DFT results

Within PBEsol, Sn substituting for In (Sn_In) (site 2 of 3) in orthorhombic PtIn5 in Fmmm, no. 69 (substituted fraction x = 1/20) is found to have a density of states N(E) averaged over approximately EF ± 0.4 eV of 0.288 states/eV per atom.
The (001) surface of Li2SnF6 in P42/mnm (13.8 Å film) was studied in HSE06, where its VBM depth below vacuum equals 10.38 eV.
Within SG4, a (100)-oriented tetragonal Pd7In surface in I4/mmm, no. 139 (5.9 Å thin film) is found to have a density of states N(E) averaged over approximately EF ± 0.2 eV of 1.504 states/eV per atom.
A substitutional In dopant (In_Ni) in cubic nickel in Fm-3m, no. 225 (substituted fraction x = 1/27) was studied in HSE06 (remark: doubtful: the cells may be in different spin or electronic states, so their differences needn't come from the stated change), where its density of states N(E) averaged over approximately EF ± 0.4 eV equals 0.326 states/eV per atom, its spin polarization ratio near the Fermi energy equals -50.79 %, its net spin magnetisation per cell equals 21.9 Bohr magnetons and its largest local spin magnetic moment μ_spin equals 0.982 Bohr magnetons.